monoclinic LiVO2 (Cm) by r2SCAN meta-GGA → volume 8.9 Å^3/atom
rhombohedral cobalt hydroxybromide (R-3m) by DFT (PBE) → volume 11.6 Å^3/atom
Li2CrO3 (Fddd) by r²SCAN+U → maximum local magnetic moment 1.67 μ_B, magnetic polarization J 0.00 T, energy by which FM order is favored over the best competing order -9 meV per magnetic atom
tetragonal Li4(PO4)F (I-4) by r2SCAN meta-GGA → magnetization M 0.00 μ_B/atom
tetragonal Cs2CrF5 (P4/mmm) by HSE06 hybrid DFT → volume 22.1 Å^3/atom
tetragonal BiOBr (P4/nmm) by HSE06 hybrid DFT → calculated band gap 3.08 eV [experimental value: band gap = 2.8 eV]
orthorhombic KSr2ScSe4 (Cmmm) by derived from G0W0 with the Bethe-Salpeter equation (from r²SCAN) → calculated abs(Eg,opt − 3.1 eV) 0.12 eV
triclinic Rb4Pb2Hf3O7 (P-1) by r²SCAN+rVV10 → magnetization M 0.00 μ_B/atom
trigonal La2Pt4InPb (P-3m1) by r2SCAN meta-GGA → volume 22.4 Å^3/atom
cubic Rb2NaInF6 (Fm-3m) by r2SCAN meta-GGA → bulk modulus B0 45 GPa
monoclinic CrVO3(OH) (Pm) by r²SCAN+U+rVV10 fit to orders, mean field → mean-field Curie temperature from energy mapping 226 K
MgSnF6 (Fm-3m) by DFT-LDA → ρ 3.61 g/cm³
LuRu2C2 (P-3m1) by r2SCAN meta-GGA → bulk modulus B0 225 GPa
rhombohedral KScTe2 (R-3m) by HSE06 hybrid DFT → calculated band gap 1.56 eV
KCuMnO3 (C2/c) by r2SCAN meta-GGA → maximum local magnetic moment 3.08 μ_B, magnetic polarization J 0.00 T, energy by which FM order is favored over the best competing order -40 meV per magnetic atom
monoclinic LiAsTeS (C2) by r2SCAN meta-GGA → ε∞ (r2SCAN) 23.77